First-principles data

NiCu3 (Pmmn) | r²SCAN | formation energy 0.0 eV/atom
Cu6GaSi (Pmm2) | r²SCAN | formation energy -0.1 eV/atom
In2(SO4)3·5H2O (P-1) | r2SCAN+rVV10 | formation energy -1.4 eV/atom
Pt2Ag13 (P-1) | r²SCAN | formation energy 0.0 eV/atom
diindium selenide (C2/m) | r2SCAN+rVV10 | formation energy -0.4 eV/atom
Ca3BiO3Cl3 (Pnma) | r²SCAN | formation energy -2.6 eV/atom
CdSn2F6·6H2O (P-1) | r2SCAN+rVV10 | formation energy -1.5 eV/atom
La3AgN3 (P4/mmm) | r²SCAN | formation energy -1.2 eV/atom
Y5MgAu6 (Immm) | r²SCAN | formation energy -0.9 eV/atom
RbMgInBr6 (P-31c) | r2SCAN+rVV10 | formation energy -1.5 eV/atom
K2CoPd2O6 (C2/m) | r2SCAN+U | formation energy -1.2 eV/atom
Tl2TiTe3O12 (C2) | r²SCAN | formation energy -1.4 eV/atom
ZrNiSi (P2_1/m) | r²SCAN | formation energy -0.9 eV/atom
BaAl4Te7 (Pc) | r2SCAN+rVV10 | formation energy -0.8 eV/atom
CaAg5Zn2 (Immm) | r²SCAN | formation energy -0.1 eV/atom
Rb2BaO2 (P2_1/c) | r2SCAN+rVV10 | formation energy -1.8 eV/atom
Fe3O2F4 (Pm) | r2SCAN+U | formation energy -2.2 eV/atom
CaAlSn2 (I4/mmm) | r²SCAN | formation energy -0.3 eV/atom
NiAu2ScO6 (C2/c) | r2SCAN+U | formation energy -1.2 eV/atom
KNiPuBr6 (P-31c) | r2SCAN+U | formation energy -1.5 eV/atom
Sm5O4(SeO3)2Cl3 (C2/m) | r²SCAN | formation energy -2.8 eV/atom
Gd2GeO5 (Pnma) | r²SCAN | formation energy -3.1 eV/atom
La2Au12Si7 (P-3) | r²SCAN | formation energy -0.3 eV/atom
AgSb3S6 (P21/m) | r²SCAN | formation energy -0.2 eV/atom
AgCuVO4 (Pnma) | r2SCAN+U | formation energy -1.5 eV/atom
MgTi2O4 (P1) | r2SCAN+U | formation energy -3.1 eV/atom
K14ZnGe16 (Pmn2_1) | r²SCAN | formation energy -0.3 eV/atom
FePt5Ga2 (Cmmm) | r²SCAN | formation energy -0.5 eV/atom
HfV6Sn4 (R-3m) | r²SCAN | formation energy -0.2 eV/atom
CsTbGeS4 (P2_1) | r2SCAN+rVV10 | formation energy -1.5 eV/atom
C12H16Cs2N12O16Zn (C2/m) | r2SCAN+rVV10 | formation energy -0.9 eV/atom
Y5ZrZn6 (Cmmm) | r²SCAN | formation energy -0.3 eV/atom